First-principles data

* ordered Cs1.5KLi0.5Bi in R-3m: AM05 (remark: doubtful) hole effective mass (harmonic mean over directions) 1.541 mₑ